DFT results

crystal; theory; remark; result
amorphous Ta–La–Nb–Ti–O (15.8 at.% Ta, 9.5 at.% La, 3.5 at.% Nb, 2.9 at.% Ti and 68.3 at.% O); r²SCAN+rVV10; a learned potential made the glass; "mean Z*_La 4.45 e; mean Z*_Nb 5.57 e; mean Z*_O -2.50 e; mean Z*_Ta 6.01 e; mean Z*_Ti 4.61 e"
amorphous Hf–Zr–La–O (13.6 at.% Hf, 12.5 at.% Zr, 8.7 at.% La and 65.2 at.% O); r²SCAN+rVV10; a learned potential made the glass; "mean Z*_Hf 4.98 e; mean Z*_La 4.26 e; mean Z*_O -2.57 e; mean Z*_Zr 5.02 e"
amorphous Si–Y–B–O (19.8 at.% Si, 14.4 at.% Y, 1.8 at.% B and 64 at.% O); r²SCAN+rVV10; a learned potential made the glass; "mean Z*_B 2.20 e; mean Z*_O -1.88 e; mean Z*_Si 3.23 e; mean Z*_Y 3.64 e"
amorphous Al45B39Si16 oxynitride with 46% N; r²SCAN+rVV10; a learned potential made the glass; "mean Z*_Al 2.80 e; mean Z*_B 2.05 e; mean Z*_N -2.14 e; mean Z*_O -1.87 e; mean Z*_Si 3.23 e"
amorphous Sn56Mg23Zn16W5 oxide; r²SCAN+rVV10; a learned potential made the glass; "mean Z*_Mg 2.18 e; mean Z*_O -2.02 e; mean Z*_Sn 3.99 e; mean Z*_W 5.57 e; mean Z*_Zn 2.17 e"
amorphous La–Hf–O (22.2 at.% La, 14.8 at.% Hf and 63 at.% O); r²SCAN+rVV10; a learned potential made the glass; "mean Z*_Hf 4.74 e; mean Z*_La 4.14 e; mean Z*_O -2.58 e"
amorphous GeSe3; r²SCAN+rVV10; a learned potential made the glass; "mean Z*_Ge 2.39 e; mean Z*_Se -0.80 e"
amorphous Al–Y–Sr–O (22.2 at.% Al, 13.2 at.% Y, 5.8 at.% Sr and 58.8 at.% O); r²SCAN+rVV10; a learned potential made the glass; "mean Z*_Al 2.62 e; mean Z*_O -2.02 e; mean Z*_Sr 2.48 e; mean Z*_Y 3.55 e"